DFT results

Task: estimate the PBE result for La4O4SSe [P2/m].
Answer: cell volume per atom 21 Å³ per atom

Q: What does PBEsol give for Cu5Sn2Te7 [C2] (uniaxial [001] strain of -2%)?
A: The cell volume per atom is 27 Å³ per atom.

Task: estimate the WC result for Al2AsSb [P-4m2].
Answer: average electron effective mass 0.13 mₑ

Q: What does PBE give for MgCaF4 [P4/mmm] (-1% biaxial strain parallel to (100))?
A: The ΔE vs. the undeformed cell is 1.454 meV per atom and the average in-plane stress (σxx + σyy)/2 (tensile > 0) is -1.550 GPa.